DFT results

NiGa$_3$O$_3$ (space group Cm) was studied in r2SCAN meta-GGA, where its net spin moment equals 0.00 μ_B/atom.

Within r²SCAN+rVV10, the (211) Li$_3$In$_3$Sn$_5$ surface (space group P$\bar{4}$2m) is found to have a surface energy per unit area of 0.69 J/m2.

Within r2SCAN meta-GGA, MnAl$_9$Si$_2$ (space group P$\bar{3}$m1) is found to have a modulus of rigidity of 47 GPa and a Young modulus of 122 GPa.

Ni2Fe2O3(SeO3)2 (space group P321) was studied in r²SCAN+U+rVV10, where its volumetric mass density equals 4.93 g cm⁻³ and its signed distance to the hull of all other phases (positive above) equals 38 meV per atom.

MoFeGe (space group Pnma) (double counting: fixed, bands: r2scan, kelvin: 600) was studied in r²SCAN+DMFT at 600 K with a fixed double counting, where its proportion of states on the magnetic ions at the poorer edge of the DMFT band gap, defined as 0 if the gap is absent or set by a broad band equals 0.00 %.

Within r2SCAN meta-GGA, SrTcO3 (space group C2/c) is found to have a V/N of 12.7 Å³ per atom.

Fe$_{11}$Ti$_4$O$_{20}$ (space group C2/c) was studied in r²SCAN+U, where its formation energy equals -2.13 eV/atom.

Within r2SCAN meta-GGA, Ca$_2$PtGeP$_4$ (space group P1) is found to have a volumetric mass density of 4.67 g cm⁻³, a signed distance to the hull of all other phases (positive above) of 64 meV per atom and a cohesive energy of 4.30 eV/atom.

Within HSE06 hybrid DFT, chalcopyrite CdSiAs2 (space group I-42d) is found to have a calculated band gap of 1.43 eV. In experiments on it, the band gap is 1.6 eV (chalcopyrite, 298 K).

spinel CoCr$_2$O$_4$ (space group Fd$\bar{3}$m) was studied in r2SCAN meta-GGA, where its energy lowering from the most stable collinear to a spiral spin structure equals 0.0 meV per magnetic atom, its turn angle per unit length of the magnetic spiral equals 0 ° per nm, its deviation from collinearity of the nearest mutually rotated spins in the spin spiral equals 0.00 deg and its proportion of the spin-twist energy penalty cancelled by competing interactions equals 40 %.

Within HSE06 fit to orders, CuSiO$_3$ (space group Pnma) (transition: Néel) is found to have a T_N^MF (HSE06, energy mapping) of 34 K, a Curie–Weiss temperature Θ$_{CW}$ from a spin-model fit to HSE06 energies of magnetic orders of -37 K, a HSE06 spin-wave bandwidth from exchange constants fitted to magnetic orderings of 19 meV and a spin-wave speed c from a spin model fitted to HSE06 energies of magnetic orderings of 6.0 km s⁻¹.

ZrTiVO$_6$ (space group P2$_1$/c) was studied in r²SCAN+U (remark: the magnetic order is undecided), where its max. atomic moment equals 0.78 Bohr magnetons, its volume magnetization μ$_{0M}$ equals 0.11 T and its ferromagnetic stabilization energy relative to the lowest competing magnetic order equals 0.0 meV per magnetic atom.

Within r2SCAN meta-GGA, the (103) LaFe$_2$Ge$_2$ surface (space group I4/mmm) is found to have a surface energy per unit area of 1.07 J/m2.

Cu$_2$Zn$_3$O$_4$ (space group Pmc2$_1$) was studied in r2SCAN meta-GGA, where its V/N equals 12.0 Å³ per atom.

the (310) Ni$_2$AlO$_4$ surface (space group Fd$\bar{3}$m) was studied in r2SCAN meta-GGA, where its surface energy per unit area equals 1.54 J/m2.

BaY3Si2 (space group Imm2) was studied in r2SCAN meta-GGA, where its volumetric mass density equals 3.78 g cm⁻³, its signed distance to the hull of all other phases (positive above) equals 241 meV per atom, its cohesive energy equals 4.39 eV/atom and its D(E$_F$) equals 0.58 per eV per atom.

Within HSE06 hybrid DFT, NaFeO$_3$ (space group R$\bar{3}$c) is found to have a calculated band gap of 0.00 eV.

Within DFT (PBEsol), ThFe (space group P21/m) is found to have a max. atomic moment of 1.00 Bohr magnetons, a volume magnetization μ$_{0M}$ of 0.00 T and a Fermi-level spin polarization magnitude of 0.00 %.

NbMnFeAl (space group F-43m) was studied in r2SCAN meta-GGA, where its volumetric mass density equals 6.60 g cm⁻³, its signed distance to the hull of all other phases (positive above) equals 41 meV per atom, its cohesive energy equals 4.68 eV/atom and its D(E$_F$) equals 0.28 per eV per atom.

Ni3Co6S8 (space group R3m) was studied in r²SCAN+rVV10, where its volumetric mass density equals 5.56 g cm⁻³, its cohesive energy equals 4.54 eV/atom and its D(E$_F$) equals 0.394 per eV per atom.

Zr$_2$NiGe$_2$ (space group C2/m) was studied in r²SCAN+DMFT at 600 K with a fixed double counting, paramagnetic, where its band gap of the paramagnetic state from DMFT equals 0.0 eV, its m*/m$_{DFT}$ from DMFT equals 1.07, its DMFT electronic specific heat coefficient per formula unit equals 7.9 mJ/(mol K²), its highest DMFT-calculated instantaneous local moment along the quantization axis equals 0.99 Bohr magnetons and its largest dynamically screened local magnetic moment along a single axis in the paramagnetic phase (DMFT) equals 0.05 Bohr magnetons.

Within r²SCAN+rVV10, NiCu$_4$P$_2$ (space group Pbcm) is found to have a net spin moment of 0.00 μ_B/atom.

Within r2SCAN meta-GGA, MnFe$_2$CoBe$_8$ (space group P$\bar{4}$m2) is found to have a modulus of rigidity of 149 GPa and a Young modulus of 329 GPa.

Within r2SCAN meta-GGA, Ti3MoN5 (space group P21/m) (no spin) is found to have a volumetric mass density of 5.78 g cm⁻³, a cohesive energy of 6.20 eV/atom and a D(E$_F$) of 0.316 per eV per atom.